DFT results

We ran DFT-r2SCAN on Ni4Ga2Ge5 (R-3m) and found that its heat of formation is -0.2 eV per atom.
We ran DFT-HSE06 on K4CaSi2Se2S4 (#5) and found that its heat of formation is -1.3 eV per atom.
We ran r2SCAN+rVV10 on Mo3Ga3Ge2As (C2) and found that its heat of formation is -0.2 eV per atom.
When Na5O2(OH) (#36) is calculated with r2SCAN+rVV10, the heat of formation is -1.4 eV per atom.
We ran DFT-r2SCAN on Mg3Be12Al2N12 (#162) and found that its heat of formation is -1.2 eV per atom.
When ZnTiN2 (zinc titanium nitride) (#6) is calculated with r2SCAN+rVV10, the heat of formation is -1.1 eV per atom.
We ran DFT-r2SCAN on CuAsF6 (copper(I) hexafluoroarsenate) (#148) and found that its heat of formation is -2.0 eV per atom.
We ran r2SCAN+rVV10 on Ca3GeSe3S (#4) and found that its heat of formation is -1.8 eV per atom.